Q: What does r2SCAN+rVV10 give for O-substituted wurtzite AlN (anion-site fraction 12.5%) with compensating cation vacancies (cation-site fraction 4.17%) (Al46N42O6 periodic cell, no epitaxial constraint, relaxed lattice)?
A: The average Born effective charge of Al perpendicular to the c axis is 2.53 e, the mean Born effective charge of aluminum parallel to the c axis is 2.68 e, the average Born effective charge of N perpendicular to the c axis is -2.48 e, the mean Born effective charge of nitrogen parallel to the c axis is -2.60 e, the average Born effective charge of O perpendicular to the c axis is -2.01 e and the mean Born effective charge of oxygen parallel to the c axis is -2.29 e.

Task: estimate the r2SCAN+rVV10 result for wurtzite-structure AlN containing 16.7 at.% magnesium and 16.7 at.% hafnium relative to total cations ((0001) layer biaxially strained by +1%, one Al32Mg8Hf8N48 quasirandom cell, no configurational averaging).
Answer: average Born effective charge of Al perpendicular to the c axis 2.61 e, mean Born effective charge of aluminum parallel to the c axis 2.76 e, average Born effective charge of Mg perpendicular to the c axis 1.84 e, mean Born effective charge of magnesium parallel to the c axis 2.04 e, average Born effective charge of Hf perpendicular to the c axis 3.54 e and mean Born effective charge of hafnium parallel to the c axis 4.09 e

Q: What does r2SCAN+rVV10 give for zirconium-doped wurtzite AlN (6.25% of the cation sites) with 2.08% compensating cation vacancies ((0001) layer biaxially strained by -3%, one Al44Zr3N48 quasirandom cell, no configurational averaging)?
A: The average Born effective charge of Al perpendicular to the c axis is 2.56 e, the mean Born effective charge of aluminum parallel to the c axis is 2.70 e, the average Born effective charge of Zr perpendicular to the c axis is 3.77 e, the mean Born effective charge of zirconium parallel to the c axis is 4.16 e, the average Born effective charge of N perpendicular to the c axis is -2.58 e and the mean Born effective charge of nitrogen parallel to the c axis is -2.73 e.

Q: What does r2SCAN+rVV10 give for wurtzite-structure Al0.67Sc0.33N containing 4.17 at.% calcium and 4.17 at.% titanium relative to total cations (unstressed, disorder represented by a single Al28Sc16Ti2Ca2N48 quasirandom cell)?
A: The average Born effective charge of Al perpendicular to the c axis is 2.68 e, the mean Born effective charge of aluminum parallel to the c axis is 2.78 e, the average Born effective charge of Sc perpendicular to the c axis is 3.00 e, the mean Born effective charge of scandium parallel to the c axis is 3.28 e, the average Born effective charge of Ti perpendicular to the c axis is 3.50 e and the mean Born effective charge of titanium parallel to the c axis is 4.09 e.

Q: What does r2SCAN+rVV10 give for aluminum-doped HfO2, monoclinic P21/c polymorph, 12.5% cation-site substitution, 3.12% of O sites vacant as compensation (epitaxial constraint: polar phase (111), biaxial strain -2%, orientation of lowest energy for this phase, 1 SQS, Hf28Al4O62)?
A: The ⟨Z*⟩ of Al is 3.28 e, the ⟨Z*⟩ of Hf is 5.07 e and the ⟨Z*⟩ of O is -2.50 e.

Q: What does r2SCAN+rVV10 give for wurtzite Al0.75Sc0.25N with O on 6.25% of the anion sites and compensating vacancies on 2.08% of the cation sites (stress-free, one quasi-random Al35Sc12N45O3 cell)?
A: The average Born effective charge of Al perpendicular to the c axis is 2.61 e, the mean Born effective charge of aluminum parallel to the c axis is 2.71 e, the average Born effective charge of Sc perpendicular to the c axis is 3.01 e, the mean Born effective charge of scandium parallel to the c axis is 3.26 e, the average Born effective charge of N perpendicular to the c axis is -2.69 e and the mean Born effective charge of nitrogen parallel to the c axis is -2.79 e.

Task: estimate the r2SCAN+rVV10 result for wurtzite AlN with In on 16.7% of the cation sites ((0001) film at +3% biaxial strain, one quasi-random Al40In8N48 cell).
Answer: average Born effective charge of Al perpendicular to the c axis 2.57 e, mean Born effective charge of aluminum parallel to the c axis 2.72 e, average Born effective charge of In perpendicular to the c axis 2.67 e, mean Born effective charge of indium parallel to the c axis 2.99 e, average Born effective charge of N perpendicular to the c axis -2.59 e and mean Born effective charge of nitrogen parallel to the c axis -2.77 e

Q: What does r2SCAN+rVV10 give for wurtzite AlN with Si on 6.25% of the cation sites and compensating vacancies on 2.08% of the cation sites ((0001) film at -1% biaxial strain, one quasi-random Al44Si3N48 cell)?
A: The average Born effective charge of Al perpendicular to the c axis is 2.54 e, the mean Born effective charge of aluminum parallel to the c axis is 2.69 e, the average Born effective charge of Si perpendicular to the c axis is 3.07 e, the mean Born effective charge of silicon parallel to the c axis is 3.16 e, the average Born effective charge of N perpendicular to the c axis is -2.52 e and the mean Born effective charge of nitrogen parallel to the c axis is -2.66 e.

Q: What does r2SCAN+rVV10 give for wurtzite-structure AlN containing 8.33 at.% magnesium and 8.33 at.% silicon relative to total cations ((0001) layer biaxially strained by +3%, one Al40Mg4Si4N48 quasirandom cell, no configurational averaging)?
A: The average Born effective charge of Al perpendicular to the c axis is 2.55 e, the mean Born effective charge of aluminum parallel to the c axis is 2.74 e, the average Born effective charge of Mg perpendicular to the c axis is 1.81 e, the mean Born effective charge of magnesium parallel to the c axis is 2.00 e, the average Born effective charge of Si perpendicular to the c axis is 3.09 e and the mean Born effective charge of silicon parallel to the c axis is 3.26 e.

Q: What does r2SCAN+rVV10 give for (Al, W) co-doped monoclinic Hf0.5Zr0.5O2 (P21/c) with 12.5% Al and 6.25% W on the cation sites (unstressed, disorder represented by a single Hf13Zr13Al4W2O64 quasirandom cell)?
A: The ⟨Z*⟩ of Al is 3.41 e, the ⟨Z*⟩ of Hf is 5.19 e, the ⟨Z*⟩ of Zr is 5.21 e, the ⟨Z*⟩ of W is 6.38 e and the ⟨Z*⟩ of O is -2.52 e.

Q: What does r2SCAN+rVV10 give for wurtzite AlN doped with 25% Sc on the cation sites ((0001) layer biaxially strained by -3%, one Al36Sc12N48 quasirandom cell, no configurational averaging)?
A: The average Born effective charge of Al perpendicular to the c axis is 2.59 e, the mean Born effective charge of aluminum parallel to the c axis is 2.70 e, the average Born effective charge of Sc perpendicular to the c axis is 3.03 e, the mean Born effective charge of scandium parallel to the c axis is 3.16 e, the average Born effective charge of N perpendicular to the c axis is -2.70 e and the mean Born effective charge of nitrogen parallel to the c axis is -2.81 e.

Q: What does r2SCAN+rVV10 give for 3.12 cat.% Al + 3.12 cat.% Y co-doped tetragonal Hf0.5Zr0.5O2 (P42/nmc) with compensating O vacancies on 1.56% of O sites (unstressed, disorder represented by a single Hf15Zr15AlYO63 quasirandom cell) (remark: the tetragonal cell is distorted, and is tetragonal only on average)?
A: The ⟨Z*⟩ of Al is 3.18 e, the ⟨Z*⟩ of Hf is 5.22 e, the ⟨Z*⟩ of Zr is 5.34 e, the ⟨Z*⟩ of Y is 3.97 e and the ⟨Z*⟩ of O is -2.63 e.